Formula, Space group, Functional, Remark, Formation energy referenced to the F-43m phases of TiFeCoSi and TaFeCoSi [meV/atom]
Co3Fe3Ti2TaSi3, Imm2, rVV10, doubtful: it includes the strain energy of another functional's geometry, 3.247